SnMnCs2S4 (Fddd) by r2SCAN+rVV10 → average Bader charge of Cs 0.83 e, average Bader charge of Mn 1.16 e, average Bader charge of Sn 1.51 e, average Bader charge of S -1.08 e
Sn4Rh6La (P-6m2) by DFT (r2SCAN) → average Bader charge of La 1.59 e, average Bader charge of Rh -0.60 e, average Bader charge of Sn 0.50 e